{"formula": "bare Mo(110)", "case": "reaction Mo(PhEt)2 → Mo(PhEt)* + PhEt* (Mo(PhEt)2 = bis(ethylbenzene)molybdenum) at a full inhibitor layer of acetylacetone (enol) (bound by Hacac → C5H7O2* + ½ H2; 3.3 per nm²), less one molecule per cell,, 1.54 nm² cell", "xc": "rev-vdW-DF2//r2SCAN+rVV10", "remark": "not checked against measurements; a spectator ligand has slipped on or left its metal; other bonds change too", "reaction energy (from the separated reactants to the adsorbed products) [eV]": -0.36}
{"formula": "H/Si(100)-(2×1) at one H per dimer atom", "case": "reaction Si-H* + GeCl4 → Si-Cl* + GeHCl3, simulation cell cross-section 1.18 nm²", "xc": "r2SCAN+rVV10", "length of the new Si-Cl bond in the product [Å]": 2.08}
{"formula": "an SnS-type monolayer of SnSe", "case": "at +4% strain along the zigzag axis with the other axis held, in a form with the polar displacement turned along the zigzag axis, on the polar form's lattice", "xc": "DFT (PBEsol)", "remark": "not checked against measurements; the polar form is unstable", "energy relative to the polar form [meV per 4-atom cell]": -15.78}
{"formula": "non-crystalline Ga-Zn oxide of metal composition Ga:Zn = 5:1", "case": "O atom (of a hydroxyl; neighbours Ga at 1.89 Å (which has 5 O), Ga at 1.94 Å (3 O); H at 0.970 Å; 0.97 Å from the defect) at interstitial H (charge -1; as a hydroxyl; nearest metals Ga at 2.4 Å, Ga at 2.4 Å, Zn at 2.9 Å, Ga at 2.9 Å and Ga at 3.3 Å)", "xc": "HSE06 ΔSCF on r2SCAN geometries", "remark": "a learned potential made the glass; metals trap two of the electrons, and in HSE06 such forms are almost never as stable as charge +1; without the cell's charged background, about 0.2 eV higher per unit of positive charge", "core-level O 1s binding-energy shift (relative to its element's mean in the defect-free film) [eV]": 1.68}
{"formula": "gaseous WF3", "case": "name: tungsten trifluoride", "xc": "PBE0-D3(BJ)//ωB97X-D3(BJ)", "remark": "not checked against measurements; a ground state's spin is unsure", "vertical ionization energy [eV]": 9.12, "vertical electron affinity [eV]": 1.09, "adiabatic electron affinity [eV]": 1.09}
{"formula": "In2O3 with an amorphous structure", "case": "O atom (of a hydroxyl; neighbours In at 2.20 Å (which has 5 O), In at 2.21 Å (5 O), In at 2.62 Å (6 O); H at 0.995 Å; 1.0 Å from the defect) at interstitial H (charge +1; as a hydroxyl; nearest metals In at 2.6 Å, In at 2.7 Å, In at 2.8 Å, In at 2.9 Å and In at 3.1 Å)", "xc": "r2SCAN meta-GGA", "remark": "such values missed their lab check; a learned potential made the glass", "quadrupole coupling C_Q of ¹⁷O [MHz]": 4.98, "field-gradient asymmetry η": 0.73}
{"formula": "initially bare amorphous Al2O3, after adsorbing 2.7 HCl per nm²", "case": "1.11 nm² cell", "xc": "r2SCAN+rVV10", "remark": "a rebuilt layer, which a real surface needn't reach; from a provisional projection; one patch of a glass that a learned potential made", "mean H-O ICOHP (added H bonded to 1 O) [eV]": -8.87, "mean H-O bond order ICOBI (added H bonded to 1 O)": 0.72}
{"formula": "gaseous TiC9ClH21O3 in the saturated vapor over solid Ti2(OiPr)6Cl2", "case": "crystal type: molecular, space group: P43212, formula units per primitive cell: 4", "xc": "r2SCAN-D4//rev-vdW-DF2", "remark": "the same calculation in rev-vdW-DF2 missed its lab check on differences between like compounds; melting and decomposition are ignored; this method overstates metal-organics' vapor pressures, on average over tenfold; a very soft mode may overstate the entropy and pressure", "mole fraction (at the temperature where the vapor pressure is 1 Torr)": 1}
{"formula": "pristine ruthenium (0001) surface", "case": "one impact of a neutral 35 eV Ar atom, incident along the normal, aimed at a point 0.1 Å from the middle of the widest gap between the top atoms, on a line that passes 1.46 Å from Ru at the top and 1.58 Å from Ru at the top, slab at 0 K, at the moment of the greatest force on the projectile", "xc": "r2SCAN molecular dynamics", "remark": "one trajectory, not a mean", "force on the projectile [eV/Å]": 28.1, "distance from the projectile to the nearest Ru atom [Å]": 1.67, "depth of the projectile (below the host's highest atom, negative above it) [Å]": -0.65, "kinetic energy of the projectile [eV]": 14.88}
{"formula": "the aqueous cleavage of the B-N bond of B(OH)2-NHBH2 (a cluster model of boron nitride) by water", "case": "3 further explicit waters, in pure water, associative path", "xc": "LC-ωPBE-D3(BJ)/SMD//B3LYP-D4", "remark": "this method missed its lab check", "Gibbs energy of the reactant complex relative to the separated reactants (25 °C) [kJ/mol]": 20.0, "Gibbs energy of the first transition state relative to the separated reactants (B-O forms, 25 °C) [kJ/mol]": 52.8, "Gibbs energy of the intermediate relative to the separated reactants (adduct, 25 °C) [kJ/mol]": 39.7, "Gibbs energy of the second transition state relative to the separated reactants (B-N breaks and 4 H transfers, 25 °C) [kJ/mol]": 100.2, "Gibbs energy of the product complex relative to the separated reactants (25 °C) [kJ/mol]": -15.4}
{"formula": "hydrogenated amorphous silicon carbon nitride (SiCN:H) with 39 at.% H (model composition Si36N22C28H54)", "case": "one triplet O2 molecule, guest stationary in the most stable position of one cell, its centre 2.69 Å from the nearest atom of the empty glass, nearest guest–host pair O–H at 2.53 Å", "xc": "r2SCAN+rVV10", "remark": "the glass is a bond-switching model; the search can miss sites where the gas takes an electron or reacts", "harmonic wavenumber of the guest with the glass held still (highest mode) [cm-1]": 1620, "harmonic wavenumber of the guest with the glass held still (2nd highest mode) [cm-1]": 100, "harmonic wavenumber of the guest with the glass held still (3rd highest mode) [cm-1]": 80, "harmonic wavenumber of the guest with the glass held still (4th highest mode) [cm-1]": 50, "harmonic wavenumber of the guest with the glass held still (5th highest mode) [cm-1]": 50, "harmonic wavenumber of the guest with the glass held still (6th highest mode) [cm-1]": 40}
{"formula": "the Rh adatom on Rh-terminated Pnma Rh2Si(100)", "case": "ideal cut, lowest-energy termination", "xc": "r2SCAN meta-GGA", "remark": "this method missed its lab check on pure metals' adatoms", "migration barrier (along [010]) [eV]": 1.02, "activation energy of diffusion, formation plus migration (along [010], stoichiometric crystal at 300 °C) [eV]": 1.52}
{"formula": "clean C54-TiSi2(001) surface", "case": "reaction Ru(tmm)(CO)3 → Ru(tmm)(CO)2* + CO* (Ru(tmm)(CO)3 = tricarbonyl(trimethylenemethane)ruthenium) at a full inhibitor layer of 3-hexyne (bound by hexyne → C6H9* + H*; 2.6 per nm²), 10 Pa gas pressure, 1.57 nm² cell", "xc": "transition-state theory on optB88-vdW//r2SCAN+rVV10", "remark": "not checked against measurements; an unconfirmed saddle; the slab has a lower form; with estimated vibrations", "Arrhenius activation energy of the reaction from the adsorbed state (250 °C) [eV]": 1.47, "log10 of the rate constant of the reaction from the adsorbed state in s⁻¹ (250 °C)": -2.8, "log10 of the reverse rate constant in s⁻¹ (250 °C)": 4.9, "log10 of the forward rate per site in s⁻¹, ignoring the reverse reaction (250 °C)": -11.1}
{"formula": "a-In–Ga–Zn–O with cation ratio In:Ga:Zn = 1:3:2", "case": "O atom (neighbours Ga at 1.90 Å (which has 5 O), Ga at 1.94 Å (4 O), Zn at 2.18 Å (4 O), In at 2.25 Å (5 O); 1.91 Å from the defect) at an O vacancy (charge +2; the missing O was bonded to 3 Ga; nearest metals Ga at 1.9 Å, Ga at 1.9 Å, Ga at 2.4 Å, Zn at 2.7 Å and Zn at 3.1 Å)", "xc": "LAK ΔSCF on r2SCAN geometries", "remark": "not checked against measurements; a learned potential made the glass; without the cell's charged background, about 0.2 eV higher per unit of positive charge", "core-level O 1s binding-energy shift (relative to its element's mean in the defect-free film) [eV]": 0.76}
{"formula": "dissociative (e,2e) reaction of gas-phase RuOBr leading to neutral RuBr and the O⁺ ion", "xc": "B2GP-PLYP-D3(BJ)//ωB97X-D3(BJ)", "remark": "not checked against measurements; a ground state's spin is unsure", "thermochemical threshold energy at 0 K [eV]": 18.47}
{"formula": "monoclinic ZrO2", "sg": "P21/c", "case": "La(i), lowest-energy structure on the migration pathway", "xc": "r2SCAN meta-GGA", "remark": "a rival form or path lies close; not checked against measurements", "lowest principal value of the elastic dipole (positive if it expands the crystal) (charge +3, Fermi level at the valence band top) [eV]": 30.2, "middle principal value of the elastic dipole (positive if it expands the crystal) (charge +3, Fermi level at the valence band top) [eV]": 36.3, "highest principal value of the elastic dipole (positive if it expands the crystal) (charge +3, Fermi level at the valence band top) [eV]": 48.1}
{"formula": "dangling bond on an N atom bonded to three Ga, near Si3N4/polar-Al0.25Ga0.75N interfaces", "case": "0.9 Å into the Al0.25Ga0.75N from interface 2, the N face, (000-1), of Al0.25Ga0.75N against Si3N4, total charge 0, reaction: N• + H2 → N-H + H", "xc": "LC-ωPBE", "remark": "one path at one site in one model; the released atom ends up bonded, not free; not checked against measurements", "reverse barrier [eV]": 1.21}
{"formula": "Bi at the Σ9 (221)[1-10] symmetric tilt grain boundary in fcc Au", "case": "one solute atom per 0.77 nm²", "xc": "r2SCAN meta-GGA", "remark": "not checked against measurements", "free-surface segregation energy from a substitutional site in bulk Au (negative if bound) (solute left where the cleavage finds it) [eV]": -1.14}
{"formula": "(312) twin boundary in rutile SnO2", "xc": "DFT (PBEsol)", "remark": "not checked against measurements; a lower structure may exist; may depend on the cell's size", "work of separation [J/m²]": 1.77}
{"formula": "hydrogenated a-Si containing 10 atomic percent hydrogen (represented by H12Si108)", "case": "one NO molecule", "xc": "PBE0-D3(BJ) on r2SCAN+rVV10 geometries", "remark": "not checked against measurements; a learned potential made the glass; the search can miss sites where the gas takes an electron or reacts; for the intact gas, which may also react with the glass; may be too low, as a cell with no path isn't counted; in some cells the gas reacts beyond the saddle", "barrier to permeation (highest point of the easiest path through the glass, relative to the free gas, median from one cell) [eV]": 1.28, "barrier to diffusion (highest point of the easiest path through the glass, relative to the lowest site, median from one cell) [eV]": 1.30}
{"formula": "gaseous HfCl3(Me-amd)", "case": "name: trichloro(N,N'-dimethylacetamidinato)hafnium", "xc": "ωB97M-V//ωB97X-D3(BJ)", "N 2p share of the orbital emptied by vertical ionization [%]": 82, "H 1s share of the orbital emptied by vertical ionization [%]": 10, "root-mean-square radius of the orbital emptied by vertical ionization [Å]": 1.9}
{"formula": "a-InGaZnO4 cooled at a rate of 270 × 10¹² K/s", "case": "In atom (neighbours O at 2.01, 2.11, 2.15, 2.19 and 2.37 Å; nearest metal Ga at 3.00 Å; 2.38 Å from the defect) at an O vacancy (charge +2; the missing O was bonded to 1 In, 1 Ga and 2 Zn; nearest metals Ga at 2.2 Å, In at 2.4 Å, Zn at 2.7 Å, Zn at 2.9 Å and Ga at 3.3 Å)", "xc": "r2SCAN meta-GGA", "remark": "such values missed their lab check, which had only other elements; a learned potential made the glass; the sign means little, as η is near 1", "quadrupole coupling C_Q of ¹¹⁵In [MHz]": 370, "field-gradient asymmetry η": 0.98}
{"formula": "amorphous Ga-Zn oxide (Ga:Zn = 1:5)", "case": "O atom (neighbours Zn at 1.95 Å (which has 4 O), Zn at 1.95 Å (4 O), Ga at 2.08 Å (4 O), Zn at 2.11 Å (5 O); 3.87 Å from the defect) at an O vacancy holding one H (charge -1; as H on metal; the missing O was bonded to 1 Ga and 3 Zn; nearest metals Zn at 1.4 Å, Zn at 1.9 Å, Zn at 2.0 Å, Ga at 2.3 Å and Zn at 3.3 Å)", "xc": "LAK on r2SCAN geometries", "remark": "such values missed their lab check; a learned potential made the glass; it may ionize in a larger cell; metals trap two of the electrons, and in HSE06 such forms are almost never as stable as charge +1", "quadrupole coupling C_Q of ¹⁷O [MHz]": 3.47, "field-gradient asymmetry η": 0.40}
{"formula": "reaction Al(CH3CH(CH2)CH3)3(g) + RuO4(g) → RuAl(s) + 3/2 CH3CH(CH3)CH3(g) + 3/2 CH3C(CH2)CH3(g) + 2 O2(g)", "xc": "ωB97M(2) with measured sublimation enthalpies and rev-vdW-DF2's formation energy of the solid", "remark": "the same calculation in ωB97M-V missed its lab check", "reaction enthalpy at 298 K [eV]": 1.40}